DFT results

## NbPd₂Pt₄, (110)-oriented film, ~11 Å thick, indexed on the ordered crystal's axes
rVV10 results
calculated energy band gap: 0.0 eV

## (010) orthorhombic HfNZr₂ surface (space group Immm, no. 71), film thickness 8.8 Å
r2SCAN+SOC results
calculated energy band gap: 0.0 eV

## (100) monoclinic CoPt₂Rh₆ surface (space group C2/m, no. 12), film thickness 16.2 Å
r²SCAN results
calculated energy band gap: 0.0 eV

## rhombohedral GaSnTe (space group R-3m, no. 166), ultrathin sheet, layer count 1
DFT-LDA results
calculated energy band gap: 0.0 eV